Simulation summary

Q: What does r²SCAN give for hafnium vanadium oxide (HfVO₄) (space group P4̄2₁m) ((2,2) superlattice)?
A: The formation energy is -3.21 eV atom⁻¹.

Q: What does vdW-DF-C09 give for LaCoNiGe2 (space group P4/mmm) (2 + 2 superlattice)?
A: The formation energy is -0.63 eV atom⁻¹.

Task: estimate the WC result for Pb4C2SiGe (space group Pm) (1 + 1 superlattice).
Answer: formation energy 1.09 eV atom⁻¹

Q: What does PBE+D3 give for a 2D form of BiSbSeTe₂?
A: The formation energy is -0.17 eV atom⁻¹.

Task: estimate the r²SCAN result for copper titanium sulfide (Cu₄TiS₄) (space group I4̄2m) (remark: doubtful: it includes the strain energy of another functional's geometry).
Answer: formation energy -0.74 eV atom⁻¹

Task: estimate the LDA result for Sn2Pb2S2SeTe (space group Pm) (2 + 2 superlattice) (remark: doubtful: it includes the strain energy of another functional's geometry).
Answer: formation energy -0.42 eV atom⁻¹

Task: estimate the PBEsol result for BiLuPSc (space group P2/m) ((1,1) superlattice).
Answer: formation energy -1.11 eV atom⁻¹

Q: What does PBEsol give for CoCu intermetallic (space group P3̄m1) (remark: doubtful: it includes the strain energy of another functional's geometry)?
A: The formation energy is 0.08 eV atom⁻¹.

Q: What does LDA give for Y2ScInN4 (space group R-3m) (1 + 1 superlattice)?
A: The formation energy is -1.61 eV atom⁻¹.

Q: What does PBEsol give for cesium cadmium lead bromide (Cs₂CdPbBr₆) (space group Fm3̄m)?
A: The formation energy is -1.39 eV atom⁻¹.

Task: estimate the revPBE result for LaScTaNbO8 (space group I-4) (1 + 1 superlattice) (remark: doubtful: it includes the strain energy of another functional's geometry).
Answer: formation energy -2.90 eV atom⁻¹

Task: estimate the SevenNet-l3i5 (machine-learned potential) result for titanium chromium cobalt antimonide (TiCrCo₂Sb₂) (space group R3m).
Answer: formation energy -0.32 eV atom⁻¹

Q: What does PBE give for CNNbTa (space group Pmm2) ((2,2) superlattice)?
A: The formation energy is -0.71 eV atom⁻¹.

Q: What does r²SCAN give for tantalum tungsten molybdenum arsenide (TaWMo₂As₄) (space group Pmm2)?
A: The formation energy is -0.26 eV atom⁻¹.

Task: estimate the PBE+D3 result for silver gallium aluminum sulfide (Ag₂GaAlS₄) (space group I4̄) (remark: doubtful: it includes the strain energy of another functional's geometry).
Answer: formation energy -0.76 eV atom⁻¹

Q: What does PBEsol+D3(BJ) give for YbTlSSe (space group R3m) (remark: doubtful: it includes the strain energy of another functional's geometry)?
A: The formation energy is -1.13 eV atom⁻¹.